Simulation summary

[r2SCAN+rVV10] monoclinic Cs2CePmS4 (space group P2/m, monoclinic): conduction-band effective mass = 0.60 m₀
[r2SCAN with spin–orbit coupling] monoclinic Li4HfTiO6 (space group C2, monoclinic): spin splitting of the valence band = 3 meV, CB spin splitting = 0.00 meV
[DFT-r2SCAN] tetragonal Sr4IrAu (space group P4/mmm, tetragonal): Sr–Ir nearest-neighbor distance = 3.15 Å, Sr–Au nearest-neighbor distance = 3.27 Å
[DFT-r2SCAN] Y2Co3Ru3B4 (space group P2/m): volume per atom = 12 A^3/atom
[DFT-r2SCAN] rhombohedral CdGaPS (space group R3m, rhombohedral): conduction-band effective mass = 0.14 m₀
[r2SCAN+rVV10] Cs3BiBr6 (space group P42/m): avg. Bader charge (Cs) = 0.85 e, avg. Bader charge (Bi) = 1.52 e, avg. Bader charge (Br) = -0.68 e
[DFT-r2SCAN] diopside-type CaMgGe2O6: stiffness coefficient c11 = 172 GPa, stiffness coefficient c12 = 63.2 GPa, stiffness coefficient c13 = 64.8 GPa, stiffness coefficient c22 = 155 GPa, stiffness coefficient c23 = 81.4 GPa, stiffness coefficient c33 = 231 GPa
[DFT-r2SCAN] cubic MnNiCuGa (space group F-43m, cubic): real part ε_1 of the complex permittivity for 633 nm light = -2.3, absorptive part ε_2 of the complex permittivity for 633 nm light = 11
[r2SCAN+rVV10] monoclinic K2Mg3Br8 (space group C2/m, monoclinic): conduction-band effective mass = 0.36 m₀
[DFT-r2SCAN] tetragonal PrRu2Ge2 (space group I4/mmm, tetragonal): interband contribution to ε_2 at 0.5 eV = 30, interband contribution to ε_2 at 0.75 eV = 30, interband contribution to ε_2 at 1 eV = 16, interband contribution to ε_2 at 1.25 eV = 12, interband contribution to ε_2 at 1.5 eV = 11, interband contribution to ε_2 at 2 eV = 16
[DFT-HSE06] cubic Na6BaBr8 (space group Fm-3m, cubic): calculated E_g^dir = 5.32 eV, calculated band gap including spin-orbit coupling = 5.14 eV, calculated min. direct gap (incl. SOC) = 5.14 eV
[DFT-r2SCAN] monoclinic Rb2CdP2O7 (space group P21/c, monoclinic): average QTAIM atomic volume of Rb = 27.1 Å³, average QTAIM atomic volume of Cd = 16.5 Å³, average QTAIM atomic volume of P = 2.9 Å³, average QTAIM atomic volume of O = 17.6 Å³